Sr2Nb2O7 (Cmc2_1, orthorhombic) by G₀W₀@r2SCAN (with r2SCAN's spin-orbit coupling added) -> calculated G0W0+SOC direct band gap 4.79 eV, calculated G₀W₀+SOC gap difference E_g(direct) − E_g(fundamental) 0.22 eV
C6O3N6 (P6_3/m, hexagonal) by G₀W₀@r2SCAN -> calculated G0W0+SOC direct band gap 7.08 eV, calculated G₀W₀+SOC gap difference E_g(direct) − E_g(fundamental) 0.03 eV
orthorhombic Sr2Si by G₀W₀@r2SCAN (with r2SCAN's spin-orbit coupling added) -> calculated G0W0+SOC direct band gap 0.91 eV, calculated G₀W₀+SOC gap difference E_g(direct) − E_g(fundamental) 0.00 eV
NaBaBS3 (C2/m, monoclinic) by G₀W₀@r2SCAN (with r2SCAN's spin-orbit coupling added) -> calculated G0W0+SOC direct band gap 4.34 eV, calculated G₀W₀+SOC gap difference E_g(direct) − E_g(fundamental) 0.26 eV
Rb2NaScF6 (Fm-3m, cubic) by G₀W₀@r2SCAN (with r2SCAN's spin-orbit coupling added) -> calculated G0W0+SOC direct band gap 11.59 eV, calculated G₀W₀+SOC gap difference E_g(direct) − E_g(fundamental) 0.00 eV
InGeTe3 (R-3, rhombohedral) by G₀W₀@r2SCAN (with r2SCAN's spin-orbit coupling added) -> calculated G0W0+SOC direct band gap 1.13 eV, calculated G₀W₀+SOC gap difference E_g(direct) − E_g(fundamental) 0.06 eV
AgZnInTe3 (Cm, monoclinic) by G₀W₀@r2SCAN (with r2SCAN's spin-orbit coupling added) -> calculated G0W0+SOC direct band gap 0.96 eV, calculated G₀W₀+SOC gap difference E_g(direct) − E_g(fundamental) 0.00 eV
Ca6HfSe8 (Fm-3m) by G₀W₀@r2SCAN (with r2SCAN's spin-orbit coupling added) -> calculated G0W0+SOC direct band gap 3.39 eV, calculated G₀W₀+SOC gap difference E_g(direct) − E_g(fundamental) 0.00 eV
CaW2O7 (Cmc2_1, orthorhombic) by G₀W₀@r2SCAN (with r2SCAN's spin-orbit coupling added) -> calculated G0W0+SOC direct band gap 3.71 eV, calculated G₀W₀+SOC gap difference E_g(direct) − E_g(fundamental) 0.53 eV
CaLa2Te4 (I-42d, tetragonal) by G₀W₀@r2SCAN (with r2SCAN's spin-orbit coupling added) -> calculated G0W0+SOC direct band gap 1.97 eV, calculated G₀W₀+SOC gap difference E_g(direct) − E_g(fundamental) 0.00 eV
HgCd4Te5 (I-4) by G₀W₀@r2SCAN (with r2SCAN's spin-orbit coupling added) -> calculated G0W0+SOC direct band gap 1.12 eV, calculated G₀W₀+SOC gap difference E_g(direct) − E_g(fundamental) 0.00 eV
h-YInO3 by G₀W₀@r2SCAN (with r2SCAN's spin-orbit coupling added) -> calculated G0W0+SOC direct band gap 4.32 eV, calculated G₀W₀+SOC gap difference E_g(direct) − E_g(fundamental) 0.31 eV